DFT results

When a neutral O interstitial in Cu2O (space group Pn-3m) (24-atom cell) is calculated with revPBE+D3(BJ) (remark: doubtful: the moment doesn't fit the electron count, so bands are partly filled on this k-mesh), the calculated energy gap between occupied and unoccupied states is 0.000 eV.
When the (110) surface of L10 AuAg (space group P4/mmm) (10.3 Å film) is calculated with DFT-PBEsol (remark: doubtful: it includes the strain energy of another functional's geometry), the γ_surf is 1.39 J m⁻².
We ran r2SCAN+D3(BJ) on Cd_In (site 5 of 6) in In6 S1 Se2 Te3 (space group P3m1) (16.7% Cd-doped) and found that its calculated energy gap between occupied and unoccupied states is 0.000 eV.
We ran WC on the (10-10) surface of L11 NiCu (space group R-3m) (5.8 Å film) and found that its electronic density of states near the Fermi level (within about 0.2 eV) is 1.114 states/eV per atom, its spin polarization near E_F is -61.06 % and its maximum local spin moment is 0.621 Bohr magnetons.
When Nb_Ta in S3 Se1 Ta1 W1 (space group P3m1) (11.1% Nb-doped) is calculated with PBE+D3(BJ) (remark: doubtful: the cells may differ in a second way, such as a distortion that only some of them made, so their differences needn't come from the stated change), the electronic density of states near the Fermi level (within about 0.4 eV) is 0.322 states/eV per atom.
When the (100) surface of Li3AgCl3Br (space group I4mm) (12.9 Å film) is calculated with HSE03, the EA is 2.80 eV.
When a (010) film of TiRe (about 9 Å thick ({110} on the underlying cubic axes), with Al for the outermost Ti) is calculated with DFT (LDA), the electronic density of states near the Fermi level (within about 0.2 eV) is 0.752 states/eV per atom.
We ran DFT-HSE06 on Ar_i[0] in ordered Sc0.75Al0.25N (space group P-43m) (32-atom host supercell) and found that its calculated widest band gap in the vicinity of the Fermi level is 2.512 eV and its calculated energy gap between occupied and unoccupied states is 2.512 eV.
We ran DFT-PBEsol on v_Si[0] (site 1 of 5) in Si5 Sn1 (space group P-3m1) (Si-rich environment, 36 atoms per supercell) and found that its E_f is 3.02 eV.
We ran DFT-PBE on the (100) Ti1 W2 surface (space group Fmmm) (slab thickness = 4.8 Å) and found that its electronic density of states near the Fermi level (within about 0.2 eV) is 1.123 states/eV per atom.
We ran RPBE on the (10-10) alpha-Co surface (space group P63/mmc) (slab thickness = 12.8 Å) and found that its electronic density of states near the Fermi level (within about 0.2 eV) is 0.878 states/eV per atom, its spin polarization near E_F is -65.85 % and its maximum local spin moment is 1.788 Bohr magnetons.
When Sn substituting for Nb in HfTaNbC3 (space group I4mm) (1 in 5) is calculated with r2SCAN+D3(BJ), the electronic density of states near the Fermi level (within about 0.4 eV) is 0.271 states/eV per atom.
When the (110) surface of xenotime YPO4 (space group I41/amd) (12.2 Å film) is calculated with DFT (LDA) (remark: doubtful: it includes the strain energy of another functional's geometry), the γ_surf is 1.17 J m⁻².
We ran HSEsol on ordered Mg0.375Zn0.625Te (space group Pmm2) and found that its calculated widest band gap in the vicinity of the Fermi level is 2.224 eV and its calculated energy gap between occupied and unoccupied states is 2.224 eV.
We ran PET-OMAD-S (machine-learned potential) on As4 B1 V1 Zn2 (space group I-4) and found that its wavenumber of the lowest-lying optical phonon at the Brillouin zone centre (negative if imaginary) is 61.19 cm⁻¹.
When Cd4 S1 Se5 Zn2 (space group P1) is calculated with DFT-r2SCAN, the a-axis lattice constant is 4.180 Å, the cell parameter along the b axis is 8.064 Å, the c is 10.01 Å, the D_calc is 5.330 g/cm³, the average nearest-neighbor distance is 2.502 Å and the average bond length from Zn to its 4 closest atoms is 2.485 Å.
We ran optB86b-vdW on Ge_C[0] (site 2 of 2) in C3 Ge1 Si4 (space group Amm2) (32-atom host supercell) and found that its electronic density of states near the Fermi level (within about 0.4 eV) is 0.124 states/eV per atom.
When the (100) surface of LuNi2B2C (space group I4/mmm) (6.9 Å film) is calculated with rev-vdW-DF2, the electron work function is 4.53 eV.
When the (10-10) Bi2 Ni1 Pd1 surface (space group P-3m1) (slab thickness = 3.7 Å) is calculated with DFT-PBE, the γ_surf is 0.56 J m⁻².
When the (110) ordered Sn0.5Si0.5O2 surface (space group C2221) (slab thickness = 5.1 Å) is calculated with PBE0@PBE, the calculated smallest direct gap is 5.421 eV.
We ran PBE+D3(BJ) on a sheet of W2MoS4Se2 (space group Cm) (1 layer) (remark: doubtful) and found that its EA is 4.07 eV.
We ran r2SCAN+rVV10 on Ga_Pt in vacancy-ordered double perovskite Cs2PtI6 (1 out of 4) (remark: doubtful) and found that its total spin moment m_s of the cell is 0.498 Bohr magnetons and its maximum local spin moment is 0.031 Bohr magnetons.
We ran PET-OMat-S (machine-learned potential) on Nb2VSn (space group Ama2) and found that its bulk modulus B is 140 GPa.
When Li4Mg3Bi (space group Im-3m) is calculated with PET-OMat-S (machine-learned potential), the bulk modulus B is 28 GPa.